Q: What does r2SCAN give for Y2ZnO2 (space group I4/mmm)?
A: The smallest eigenvalue of the plasma frequency tensor is 1.62 eV, the ratio of the second-largest to the largest principal plasma energy is 1, the α_sol (flat surface) is 49 %, the luminous transmittance in daylight (10 nm film) is 68 %, the plasmonic quality factor −ε1/ε2 at 633 nm is 0.37 and the optical reflectivity at a wavelength of 633 nm is 45 %.

Q: What does r2SCAN+rVV10 give for NaHg (space group No. 221)?
A: The smallest eigenvalue of the plasma frequency tensor is 7.44 eV, the ratio of the second-largest to the largest principal plasma energy is 1, the α_sol (flat surface) is 14 % and the luminous transmittance in daylight (10 nm film) is 81 %.

Q: What does r2SCAN give for LaTiN2 (space group No. 62) (wavelength: 5000, thickness: 10)?
A: The smallest eigenvalue of the plasma frequency tensor is 1.82 eV, the ratio of the second-largest to the largest principal plasma energy is 0.93, the optical reflectivity at a wavelength of 5000 nm is 79 %, the plasmonic quality factor −ε1/ε2 at 5000 nm is 0.56, the L* is 59 and the colour coordinate a* is -2.

Task: estimate the r2SCAN result for Mg3ScO4 (space group No. 221).
Answer: smallest eigenvalue of the plasma frequency tensor 4.00 eV, ratio of the second-largest to the largest principal plasma energy 1, α_sol (flat surface) 36 %, luminous transmittance in daylight (10 nm film) 97 %, plasmonic quality factor −ε1/ε2 at 633 nm 4.15 and optical reflectivity at a wavelength of 633 nm 79 %

Q: What does r2SCAN give for Ca8Mg2NiPt (space group No. 44) (wavelength: 633, thickness: 10)?
A: The smallest eigenvalue of the plasma frequency tensor is 2.36 eV, the ratio of the second-largest to the largest principal plasma energy is 0.97, the optical reflectivity at a wavelength of 633 nm is 72 %, the plasmonic quality factor −ε1/ε2 at 633 nm is 1.23, the L* is 87 and the colour coordinate a* is -2.

Task: estimate the r2SCAN result for Hf3N4H (space group No. 99).
Answer: smallest eigenvalue of the plasma frequency tensor 5.07 eV, ratio of the second-largest to the largest principal plasma energy 1, α_sol (flat surface) 50 %, luminous transmittance in daylight (10 nm film) 86 %, plasmonic quality factor −ε1/ε2 at 633 nm 0.00 and optical reflectivity at a wavelength of 633 nm 7 %

Q: What does r2SCAN give for AlZr6N8 (space group Fm-3m)?
A: The smallest eigenvalue of the plasma frequency tensor is 5.46 eV, the ratio of the second-largest to the largest principal plasma energy is 1, the α_sol (flat surface) is 42 %, the luminous transmittance in daylight (10 nm film) is 84 %, the plasmonic quality factor −ε1/ε2 at 633 nm is 0.00 and the optical reflectivity at a wavelength of 633 nm is 13 %.

Q: What does r2SCAN give for Hf2CCl2 (space group No. 164)?
A: The smallest eigenvalue of the plasma frequency tensor is 0.23 eV, the ratio of the second-largest to the largest principal plasma energy is 1, the α_sol (flat surface) is 50 %, the luminous transmittance in daylight (200 nm film) is 5 %, the plasmonic quality factor −ε1/ε2 at 555 nm is 0.00 and the optical reflectivity at a wavelength of 555 nm is 41 %.